{"formula": "KAlSeS", "sg": "P-1", "case": "P-1 order with 43% unlike pairs", "xc": "DFT (PBEsol)", "hole mass (harmonic mean over directions) [m_e]": 1.171, "energy relative to the C2 order [meV/atom]": -1.189}
{"formula": "SnZrO3", "sg": "P4mm", "case": "-0.5% uniaxial strain along [110]", "xc": "rSCAN", "hole mass (harmonic mean over directions) [m_e]": 0.536}
{"formula": "TiK2Br4I2", "sg": "C2/m", "case": "at 3 GPa", "xc": "WC", "hole mass (harmonic mean over directions) [m_e]": 0.764}
{"formula": "AlAgMgSe3", "sg": "Cm", "case": "-3% uniaxial strain along [010], other dimensions held", "xc": "MS0", "hole mass (harmonic mean over directions) [m_e]": 0.937}
{"formula": "Na3LaS3", "sg": "R-3", "xc": "DFT (PBEsol)", "hole mass (harmonic mean over directions) [m_e]": 1.117, "median energy of the optical transitions [eV]": 5.564}
{"formula": "TiZn2Ag4GeTe8", "sg": "C2", "xc": "DFT (PBEsol)", "remark": "doubtful", "hole mass (harmonic mean over directions) [m_e]": 0.904}
{"formula": "Bi2Pb2KRb", "sg": "P3m1", "xc": "r2SCAN meta-GGA", "hole mass (harmonic mean over directions) [m_e]": 0.250}
{"formula": "Sn3Hf2S4Se6", "sg": "P3m1", "case": "+0.75% biaxial strain in the (0001) plane", "xc": "r2SCAN+rVV10", "hole mass (harmonic mean over directions) [m_e]": 0.302}